DFT-r2SCAN predicts that Li2Nb4O11 [C2/c] has a depth of the self-trapped hole's level of 1.86 eV, a hole self-trapping energy of 0.62 eV and a depth of the level of a hole self-trapped on O of 1.86 eV. RPBE predicts that the (0 1 0) facet of ThCu3 [Cmcm] has an adsorption energy of S by RPBE of -2.874 eV.